Computed values

With HSE12s, we obtain for a magnesium-for-gallium substitution (MgGa) (next to 1 P and 3 Sb) in ordered In0.25Ga0.75P0.75Sb0.25 [P3m1] (1 in every 12 substituted) (remark: doubtful) a cell spin magnetic moment of 0.000 μB and a highest spin magnetic moment among all atomic sites of 0.000 μB.

With BEEF-vdW, we obtain for a neutral Sb vacancy (6-fold site) in MnSb4Se7 [C2/m] (36-atom cell, from the pure elements) (remark: not the ground state; doubtful: it includes the strain energy of another functional's geometry) a formation energy of 1.47 eV.

Calculations on a silicon-for-oxygen substitution (SiO) in rhombohedral barium titanium oxide [R3m] (1 in every 21 substituted) with r2SCAN meta-GGA yield a cell spin magnetic moment of 2 μB and a highest spin magnetic moment among all atomic sites of 0.704 μB.

Calculations on RuNi3InSi7 [Cmc21] (widely separated impurity pair) with optPBE-vdW yield a mean density of states in a window of roughly ±0.4 eV centred on EF of 0.292 states/eV per atom.

Calculations on an indium-for-aluminum substitution (InAl) in Rh5Al [Cmmm] (1 in every 6 substituted) with r2SCAN meta-GGA yield an energy of substitution of 1.35 eV.

Calculations on a (110)-oriented surface of YInBi2 [P4/mmm] (11.8 Å thick) with r2SCAN meta-GGA yield an E_vac − EF of 3.81 eV.

With DFT (PBEsol), we obtain for Rh5AgIn4 [P4/mmm] a bulk modulus of 174 GPa.

With rev-vdW-DF2, we obtain for VIrRh2 [P4/mmm] a mean density of states in a window of roughly ±0.4 eV centred on EF of 0.711 states/eV per atom.

Calculations on Zr2AlSi2 [Immm] with DFT (PBEsol) (remark: without LO-TO splitting) yield a highest Γ-point phonon frequency of 440 1/cm.

Calculations on Ta2NbP3 [R32] with PET-OMAD-S (machine-learned potential) yield a C44 of 184.1 GPa, a Poisson's ratio (Hill) of 0.261, a speed of sound (longitudinal, polycrystalline) of 5.851 km/s, an isotropic aggregate VS of 3.330 km/s and a θD from the mean sound velocity of 442.2 K.

With EAM (force field), we obtain for a (101)-oriented surface of TiAu4 [I4/m] (16.9 Å thick) a surface energy σ of 1.17 J/m2.

With DFT (PBEsol), we obtain for a sodium-for-calcium substitution (NaCa) (site 1 of 2) in Ca2Al3Si4 [P21] (1 in every 8 substituted) an energy of substitution of 1.25 eV.

Calculations on a (010)-oriented surface of Tl2HgSe2 [Pbam] (17.1 Å thick) with r2SCAN+rVV10 yield a CBM depth below vacuum of 4.56 eV.

With r2SCAN meta-GGA, we obtain for a (010)-oriented surface of CoNiGe2 [Pmn21] (15.9 Å thick) a mean nearest-neighbour distance of 2.326 Å, a slab thickness between the outermost nuclei of 14.88 Å and a separation of the closest pair of atoms of 2.306 Å.

With SevenNet-0+D3(BJ) (machine-learned potential), we obtain for a neutral Zn vacancy in BaZnO2 [Cmcm] (32-atom cell, from the pure elements) a formation energy of 3.77 eV.

With v2-sregTM, we obtain for a neutral native carbon interstitial (C_i) in Ta3MoC2 [P3m1] (24 atoms/cell) a mean density of states in a window of roughly ±0.4 eV centred on EF of 0.356 states/eV per atom.